Task: estimate the DFT (LDA) result for GaHgSTe (P-3m1, #164).
Answer: lowest zone-centre optic mode frequency (negative when imaginary) 13.11 1/cm

Q: What does DFT (r2SCAN) give for LiScSn2O6 (R3) (-1.2% uniaxial strain along [0001])?
A: The lowest zone-centre optic mode frequency (negative when imaginary) is 178.3 1/cm.

Q: What does DFT (PBEsol) give for Sn2PbMgTe4 (P2/m, #10) ((001) plane strained biaxially by +4.5%, remaining dimensions unchanged)?
A: The lowest zone-centre optic mode frequency (negative when imaginary) is -39.53 1/cm.

Task: estimate the DFT (PBEsol) result for TlGeSbBr6 (P312).
Answer: lowest zone-centre optic mode frequency (negative when imaginary) 14.92 1/cm, ε_∞ (isotropic average) 5.297 and mean long-wavelength refractive index 2.302

Q: What does DFT (r2SCAN) give for ordered Cd0.4Hg0.6S0.2Te0.8 (Cm, #8)?
A: The lowest zone-centre optic mode frequency (negative when imaginary) is 15.63 1/cm.

Measurements on ZrBaO3 (Pm-3m) find an electronic permittivity of 4.
Q: What does DFT (PBEsol) give for ZrBaO3 (I4/mcm, #140)?
A: The lowest zone-centre optic mode frequency (negative when imaginary) is 24.64 1/cm, the ε_∞ (isotropic average) is 4.942, the mean long-wavelength refractive index is 2.223 and the refractive index difference n_e − n_o is 0.011.

Task: estimate the SevenNet-l3i5 (machine-learned potential) result for La4Ba3Se9 (R3, #146).
Answer: lowest zone-centre optic mode frequency (negative when imaginary) 41.63 1/cm

Q: What does SevenNet-0 (machine-learned potential) give for BSi2Bi (I-42d, #122)?
A: The lowest zone-centre optic mode frequency (negative when imaginary) is -84.80 1/cm.

Task: estimate the DFT (PBEsol) result for Al3Fe4Ge (P4/mmm, #123).
Answer: lowest zone-centre optic mode frequency (negative when imaginary) 122.7 1/cm

Q: What does PET-MAD-S 1.6 (machine-learned potential) give for La6As2SbBi3 (C2/m) (at 6 GPa)?
A: The lowest zone-centre optic mode frequency (negative when imaginary) is 41.99 1/cm.

Task: estimate the DFT (r2SCAN) result for YMgZnAl (F-43m) (at 1.5 GPa).
Answer: lowest zone-centre optic mode frequency (negative when imaginary) 140.0 1/cm

Q: What does PET-OMat-S (machine-learned potential) give for Ni2W (Immm, #71)?
A: The lowest zone-centre optic mode frequency (negative when imaginary) is 144.6 1/cm.

Task: estimate the MACE-MPA-0 (machine-learned potential) result for MgScTiCSn (Pmmm) (+1.5% uniaxial strain along [010]).
Answer: lowest zone-centre optic mode frequency (negative when imaginary) 100.1 1/cm

Task: estimate the PET-MAD-S 1.6 (machine-learned potential) result for SnIn3AgAu (Pmm2, #25) (under an applied pressure of 4.5 GPa).
Answer: lowest zone-centre optic mode frequency (negative when imaginary) 42.46 1/cm

Task: estimate the hybrid DFT (HSE06) result for Zn2Ti3Si (P4/mmm, #123).
Answer: lowest zone-centre optic mode frequency (negative when imaginary) 108.9 1/cm

Q: What does PET-OMat-S (machine-learned potential) give for IrBa2O4 (I4/mmm, #139) (+3.6% shear deformation between [100] and [001])?
A: The lowest zone-centre optic mode frequency (negative when imaginary) is 88.44 1/cm.

Task: estimate the hybrid DFT (HSE06) result for omega-phase Zr.
Answer: lowest zone-centre optic mode frequency (negative when imaginary) 109.2 1/cm

Task: estimate the SevenNet-0+D3(BJ) (machine-learned potential) result for AsFCl2 (Cm, #8) (under an applied pressure of 3 GPa).
Answer: lowest zone-centre optic mode frequency (negative when imaginary) 67.10 1/cm

Task: estimate the DFT (r2SCAN) result for GaRhRuZr (F-43m, #216) (+3.38% shear deformation between [110] and [001]).
Answer: lowest zone-centre optic mode frequency (negative when imaginary) 166.5 1/cm

Q: What does DFT (PBEsol) give for VGdO4 (I41/amd, #141)?
A: The lowest zone-centre optic mode frequency (negative when imaginary) is 85.50 1/cm.

Task: estimate the DFT (PBEsol) result for ordered In0.4Al0.6As0.8Sb0.2 (Cm, #8).
Answer: lowest zone-centre optic mode frequency (negative when imaginary) 48.06 1/cm

Q: What does hybrid DFT (HSE06) give for ScRbO2 (P63/mmc, #194) (+1% [1-100] uniaxial strain)?
A: The lowest zone-centre optic mode frequency (negative when imaginary) is 67.38 1/cm.

Q: What does N12-SX give for IrSr2H5 (I4mm, #107)?
A: The lowest zone-centre optic mode frequency (negative when imaginary) is 117.5 1/cm.

Q: What does r²SCAN+D3(BJ) give for orthorhombic Sb2Se3 (Pnma) (-1% biaxial strain in the (010) plane)?
A: The lowest zone-centre optic mode frequency (negative when imaginary) is 18.43 1/cm.

Task: estimate the HSE06+D3 result for HfS3 (P21/m, #11).
Answer: lowest zone-centre optic mode frequency (negative when imaginary) 70.28 1/cm

Q: What does r²SCAN+D3(BJ) give for Cl (I4/m) (remark: doubtful: two programs disagree under rVV10)?
A: The lowest zone-centre optic mode frequency (negative when imaginary) is -31.74 1/cm.

Q: What does PET-OMat-S (machine-learned potential) give for AuGeBi (P3m1, #156) (remark: doubtful: it relaxed to a cell whose proportions differ from the given one's by over 8%)?
A: The lowest zone-centre optic mode frequency (negative when imaginary) is 64.66 1/cm.

Task: estimate the DFT (r2SCAN) result for ordered Cd0.2Hg0.4Zn0.4Te (I-4m2, #119).
Answer: lowest zone-centre optic mode frequency (negative when imaginary) 20.66 1/cm

Task: estimate the hybrid DFT (HSE06) result for InNbTaC (P-6m2, #187).
Answer: lowest zone-centre optic mode frequency (negative when imaginary) 62.23 1/cm

Task: estimate the GAM result for chalcopyrite NaPN2 (I-42d, #122).
Answer: lowest zone-centre optic mode frequency (negative when imaginary) 140.9 1/cm, ε_∞ (isotropic average) 3.913, mean long-wavelength refractive index 1.978 and refractive index difference n_e − n_o -0.011

Q: What does DFT (LDA) give for GaSc3O (Pm-3m, #221) (using the Sc3AlO cell parameters)?
A: The lowest zone-centre optic mode frequency (negative when imaginary) is 144.1 1/cm.

Q: What does DFT (PBEsol) give for AuAlOSe (Cmme, #67)?
A: The lowest zone-centre optic mode frequency (negative when imaginary) is -140.4 1/cm.